the reaction CH2CH* → CH2C* + H* on Ru(0001)
functional: RPBE//rev-vdW-DF2
activation energy from the adsorbed reactant: 0.11 eV

CF₄* dissociation to CF₃* + F* at the (110) surface of molybdenum
functional: r²SCAN+rVV10//rev-vdW-DF2
remark: the same calculation in rev-vdW-DF2 missed its lab check
activation energy from the adsorbed reactant: 1.16 eV
transition-state energy relative to the gas-phase reactant: 0.95 eV